DFT results

Q: What does DFT-PBEsol give for BaCaAu2As2 (P-3m1)?
A: The G_VRH is 36.11 GPa, the Hill-averaged Young's modulus is 91.32 GPa, the second-order elastic constant C11 is 154.4 GPa, the second-order elastic constant C12 is 63.23 GPa, the second-order elastic constant C13 is 30.28 GPa and the second-order elastic constant C33 is 75.61 GPa.